r²SCAN+rVV10 gives the reaction AlMe3 → AlMe2* + Me* (dissociative adsorption) on bare anatase TiO2(101) (simulation cell of area 1.16 nm²) a new Al-O bond length in the product of 1.83 Å and a new C-Ti bond length in the product of 2.08 Å.

r²SCAN+rVV10 predicts that the reaction O-AlMe(OiPr)* + H2O → O-Al(OH)(OiPr)* + CH4 (co-reactant's ligand exchange; following O-H* + AlMe2(OiPr) → O-AlMe(OiPr)* + CH4; the grafted Al is bonded to one O and one OH of the surface) on hydroxylated m-HfO2(-111) with 2.3 terminal and 2.3 bridging OH groups per nm² (surface supercell of 1.31 nm²) has a length of the newly formed Al-O bond in the product of 1.70 Å.

r²SCAN+rVV10 predicts that the reaction O-AlH2(NEtMe2)* + H2O → O-AlH(OH)(NEtMe2)* + H2 (co-reactant's ligand exchange; following O-H* + AlH3(NEtMe2) → O-AlH2(NEtMe2)* + H2; the grafted Al is bonded to one O and one OH of the surface) on hydroxylated α-Al2O3(0001) with 15.3 bridging OH/nm² (surface supercell of 1.37 nm²) (remark: other bonds change too) has a length of the newly formed Al-O bond in the product of 1.85 Å and a length of the newly formed H-O bond in the product of 0.98 Å.

r²SCAN+rVV10 gives the reaction O-AlH2(NMe3)* + H2O → O-AlH(OH)(NMe3)* + H2 (co-reactant's ligand exchange; following O-H* + AlH3(NMe3) → O-AlH2(NMe3)* + H2; the grafted Al is bonded to one O of the surface) on OH-terminated α-cristobalite SiO2(101) with 4.9 OH nm⁻² as single silanols (simulation cell of area 1.63 nm²) a new Al-O bond length in the product of 1.73 Å and a new H-O bond length in the product of 0.99 Å.